Computed values

We ran a search for hops corrected in HSE06 (with a learned potential, which alone relaxed some or all structures) on wurtzite GaN (space group P63mc) (ion: Cu, by: interstitial, directions: 1) and found that its Em (Cu_i, lowest-barrier path, HSE06) is 0.747 eV.

We ran r2SCAN on Ba4In6O13 (space group Iba2) and found that its B0 is 114 GPa.

We ran r2SCAN on CdIn2SiN4 (space group I-42m, tetragonal) and found that its E_f is -0.4 eV atom⁻¹.

We ran r2SCAN on ZrMnFe (space group Amm2, orthorhombic) and found that its elongation of the Wulff shape is 1.01, its flatness of the equilibrium crystal shape is 1.04, its mean surface energy of the equilibrium morphology is 2.12 J/m2, its energy of formation of a 5 nm nanocrystal is 0.114 eV atom⁻¹ and its equilibrium crystal shape (ECS) sphericity Ψ is 0.97.

We ran r2SCAN on Sc12ZrAl3 (space group P4/mmm, tetragonal) and found that its average volume per atom is 22 Å³ per atom.

We ran HSE06, as a correction to r2SCAN+U+rVV10 on the (11-20) surface of La2MgNiO6 (space group R-3) and found that its ionization potential from the HSE06 hybrid functional is 7.35 eV and its hybrid-functional (HSE06) electron affinity at the most stable facet is 4.65 eV.

When the (010) surface of ScAlO3 perovskite (space group Pnma) is calculated with r2SCAN+rVV10, the depth of the valence band maximum below the vacuum level in semilocal DFT is 5.80 eV and the electron affinity χ from a semilocal functional is 0.61 eV.

We ran r2SCANh on Cu16Zn8Sn7CS32 (space group Cm, monoclinic) and found that its crystallographic density Dx is 4.58 g/cm^3 and its energy relative to competing phases is 48 meV per atom.

When SrCa2Mg (space group P4mm) is calculated with r2SCAN, the B0 is 19 GPa.

We ran r2SCAN on a (010)-oriented Ca3Pd4Si4 surface (space group Immm, orthorhombic) and found that its electron work function is 3.8 eV.

When Nb8Rh23Bi (space group P4/mmm, tetragonal) is calculated with r2SCAN, the shear modulus of elasticity is 139 GPa and the elastic modulus (E) is 354 GPa.

We ran r2SCAN on a (310)-oriented cubic potassium tantalum oxide surface and found that its surface energy γ is 1.1 J/m2.

We ran r2SCAN on Tm3Pd2Hg3 (space group P-62m) and found that its shear modulus of elasticity is 30 GPa and its elastic modulus (E) is 81 GPa.

When CuAl2S4 (space group Fd-3m, cubic) is calculated with r2SCAN (remark: the magnetic order is undecided), the net magnetization is 0.0 Bohr magnetons per atom.

We ran HSE06 on HfNF (space group R-3m, rhombohedral) and found that its E_f is -2.6 eV atom⁻¹.

When a H interstitial defect (H_i) in sphalerite-type cadmium(II) telluride is calculated with the study of a defect (r2SCAN, against HSE06's band edges), the defect formation energy at mid-gap under the most favorable growth conditions is 1.75 eV.

When Au2Al2Te3Se (space group C2, monoclinic) is calculated with r2SCAN+rVV10, the crystallographic density Dx is 6.71 g/cm^3, the energy relative to competing phases is 101 meV per atom and the energy of cohesion is 3.52 eV atom⁻¹.

We ran r2SCAN on a (11-20)-oriented KGeSb surface (space group P63mc, hexagonal) and found that its surface energy γ is 0.5 J/m2.

We ran LDA on ZrTa3C4 (space group I4/mmm, tetragonal) and found that its crystallographic density Dx is 12.74 g/cm^3, its energy relative to competing phases is 13 meV per atom and its density of states at the Fermi energy is 0.30 per eV per atom.

When a Na interstitial defect (Na_i) in NiPdSi2 (space group P21/m, monoclinic) is calculated with r2SCAN (remark: with the framework broken), the binding energy of a single interstitial Na atom is -2.05 eV.

When Mg as a dilute alloying solute in Fe2CoSn (space group F-43m, cubic) is calculated with r2SCAN, the solution energy of Mg is 0.27 eV, the enthalpy of solution of Mg at saturation is 0.66 eV and the V(cell with one Mg solute) − V(pristine cell) is 9.9 Å³.

When Sc5Ge4 (space group Pnma, orthorhombic) is calculated with r2SCAN, the mean energy for a set of vacant lattice sites is 1.65 eV.

We ran the study of doping limits (r2SCAN+rVV10, against HSE06's band edges) on silver(I) nitrite (AgNO2) (space group Imm2, orthorhombic) and found that its EC − EF at the n-type doping limit is 1.21 eV.

We ran r2SCAN on the (110) surface of Ga3AlSb4 (space group I-42m) and found that its surface energy γ is 0.6 J/m2.

When Fe3GaSi2 (space group P-3m1) is calculated with r2SCAN, the B0 is 252 GPa.

When Zr5O2 (space group C2/c, monoclinic) is calculated with r2SCAN+rVV10, the elongation of the Wulff shape is 1.05, the flatness of the equilibrium crystal shape is 1.024, the Wulff area fraction of the main facet family is 22 %, the mean surface energy of the equilibrium morphology is 2.06 J/m2, the energy of formation of a 5 nm nanocrystal is -1.479 eV atom⁻¹ and the equilibrium crystal shape (ECS) sphericity Ψ is 0.95.

When BaNi2Ge (space group Pmmn, orthorhombic) is calculated with r2SCAN, the E_f is -0.4 eV atom⁻¹.

When GeAs2Se4 (space group R-3m, rhombohedral) is calculated with r2SCAN+D4, the E_f is -0.1 eV atom⁻¹.

When K2NiF4-type Rb2NiF4 is calculated with r2SCAN, the average volume per atom is 16 Å³ per atom.

We ran DD-RSH-CAM with spin-orbit coupling on Y3ScO6 (space group R-3, rhombohedral) and found that its theoretical smallest vertical gap relative to the band gap Eg, both from DD-RSH-CAM is 0.00 eV.

When YAlTeO6 (space group P-31c) is calculated with r2SCAN, the average volume per atom is 12 Å³ per atom.

We ran r2SCAN on Rh4GeAs3 (space group Pm, monoclinic) and found that its average volume per atom is 15 Å³ per atom.